Computed values

With r2SCAN+rVV10, we obtain for C3 Hf2 Zr1 (101̄0) in #164 (8.5 Å film) a density of states within about 0.2 eV of the Fermi level of 0.625 states/eV per atom.

With DFT (PBEsol), we obtain for Zr2NiZnGe2 in Immm a volume of 16.0 Å³/atom.

Calculations on B5 N2 P3 (010) in #44 (22.2 Å film) with DFT (PBE) yield a surface energy of 1.65 J/m2.

With DFT (PBEsol), we obtain for InAs in R-3m (under +0.8% of biaxial strain in the (111) plane) (remark: doubtful: the k-mesh, or the interpolation on it, may be too coarse) a density of states within about 0.4 eV of the Fermi level of 0.551 states/eV per atom.

Calculations on chalcopyrite ZnSnAs₂ with hybrid DFT (HSE06) yield a computed smallest direct gap of 0.714 eV. In experiments on it, the band gap is 0.73 eV (chalcopyrite, at Γ).

With DFT (PBE), we obtain for As1 In2 P1 in #115 a lattice constant a of 4.292 Å and a lattice constant c of 6.083 Å.

Calculations on a neutral Ag vacancy (V_Ag) in Ag1 Au1 Ti6 in #225 (32-atom cell) with DFT (r2SCAN) yield a density of states within about 0.4 eV of the Fermi level of 1.485 states/eV per atom.

With DFT (LDA), we obtain for an isolated sheet of Br1 I1 Pb1 an electron affinity of 4.30 eV.

Calculations on Se2 Sn3 Te1 (100) in #71 (4.4 Å film) with DFT (r2SCAN) yield a mean distance to the nearest neighbour of 2.791 Å, a distance between the film's outermost nuclei of 2.169 Å and a shortest distance between two atoms of 2.742 Å.

With DFT (PBEsol), we obtain for Ge14 In1 Si3 in #157 (middle pair) a computed gap between filled and empty levels of 0.000 eV.

Calculations on P replacing Si (P_Si) (next to 4 C) in C1 Si1 in #51 (1 in 16) with DFT (PBEsol) yield a substitution energy of 1.50 eV.

With DFT (PBEsol), we obtain for a neutral Zr vacancy in rutile-type ZrO2 in P42/mnm (24-atom cell) a net spin moment of the cell of 4 μB and a largest spin moment on one atom of 0.948 μB.

With DFT (PBEsol), we obtain for N4 Nb2 Ta1 Zr1 (112̄0) in #156 (7.5 Å film) a density of states within about 0.2 eV of the Fermi level of 0.628 states/eV per atom.

Calculations on Al5NbC6 in C2/m with DFT (PBE) yield a volume of 10.0 Å³/atom.

Calculations on a neutral F vacancy (V_F) in Cd2 F1 N1 in #166 (28-atom cell) with DFT (LDA) (remark: doubtful) yield a density of states within about 0.4 eV of the Fermi level of 0.135 states/eV per atom.

With PET-MAD-S 1.6 (machine-learned potential), we obtain for a neutral Se vacancy (V_Se) (site 3 of 3) in Se3 Te1 W2 in #156 (24-atom cell, from the pure elements) (remark: doubtful: it includes the strain energy of another functional's geometry) a defect formation energy of 3.27 eV.

Calculations on Ge1 Ni2 Si1 (100) in #4 (13.7 Å film) with DFT (PBEsol) yield a density of states within about 0.2 eV of the Fermi level of 0.407 states/eV per atom.

Calculations on a neutral Al vacancy (V_Al) (site 2 of 5) in Al10 Cu1 Li1 O16 in #10 (28-atom cell) with DFT (PBEsol) yield a mean outward shift of the defect site's first shell of neighbours of 0.186 Å and a largest shift of a host atom of 0.241 Å.

Calculations on Al1 Ga2 In2 Sb5 (112̄0) in #160 (9.0 Å film) with DFT (PBE) yield an ionization energy of 4.62 eV.

With DFT (PBEsol), we obtain for Al1 Br4 Li1 (100) in #65 (4.2 Å film) a mean distance to the nearest neighbour of 2.543 Å, a distance between the film's outermost nuclei of 3.550 Å and a shortest distance between two atoms of 2.509 Å.

With DFT (r2SCAN), we obtain for Al2 Ga1 In1 N4 (100) in #82 (11.3 Å film) a surface energy of 2.86 J/m2.

Calculations on As1 Ca2 Mg4 N3 in #1 with hybrid DFT (HSE06) yield a computed widest gap near the Fermi level of 0.906 eV and a computed gap between filled and empty levels of 0.906 eV.

With HSE06@PBE, we obtain for Al1 Ga1 N2 (112̄0) in #156 (7.9 Å film) an electron affinity of 3.29 eV.

Calculations on a neutral Al vacancy (V_Al) in C15 CaAl₂ in #227 (24-atom cell, Al-rich) with DFT (LDA) yield a defect formation energy of 1.51 eV.